First-principles data

According to HSE06 on r2SCAN geometries, an O atom (bonded to 1 In and 3 Zn; 2.57 Å from the defect) at interstitial H (charge -1; as H on metal; nearest metals Zn at 1.7 Å, Zn at 1.7 Å, Zn at 2.5 Å, Zn at 2.7 Å and Zn at 2.8 Å) in amorphous In-Zn oxide (In:Zn = 1:3) (remark: such values missed their lab check; a learned potential made the glass; usually not the lowest form at this charge) has an electric quadrupole coupling constant C_Q of the O-17 nucleus of -2.21 MHz.
According to DFT-r2SCAN, an O atom (bonded to 2 In and 1 Ga; 2.58 Å from the defect) at interstitial H (charge -1; as a hydroxyl; nearest metals Ga at 2.3 Å, Zn at 2.6 Å, In at 2.8 Å, In at 2.8 Å and Zn at 2.9 Å) in underdense amorphous InGaZnO4 of density 5.53 g/cm³ (remark: such values missed their lab check; a learned potential made the glass; it may ionize in a larger cell; metals trap two of the electrons, and in HSE06 such forms are almost never as stable as charge +1; includes a lasting rearrangement of the glass) has an electric quadrupole coupling constant C_Q of the O-17 nucleus of 5.82 MHz and a quadrupolar asymmetry parameter ηQ of 0.51.
According to DFT-r2SCAN, an O atom (bonded to 3 In; 3.12 Å from the defect) at an O vacancy holding two H (charge +2; as one H on metal and a hydroxyl; the missing O was bonded to 4 In; nearest metals In at 2.0 Å, In at 2.3 Å, In at 2.4 Å, In at 2.7 Å and In at 3.6 Å) in a-In–Ga–Zn–O with cation ratio In:Ga:Zn = 2:1:1 (remark: such values missed their lab check; a learned potential made the glass) has an electric quadrupole coupling constant C_Q of the O-17 nucleus of 4.83 MHz and a quadrupolar asymmetry parameter ηQ of 0.36.
At the HSE06 on r2SCAN geometries level, an O atom (bonded to 1 In and 2 Ga at 1.82 to 2.25 Å) in a-In–Ga–Zn–O with cation ratio In:Ga:Zn = 2:2:1 (defect-free, quenched sample 7) (remark: such values missed their lab check; a learned potential made the glass) shows an electric quadrupole coupling constant C_Q of the O-17 nucleus of 4.65 MHz.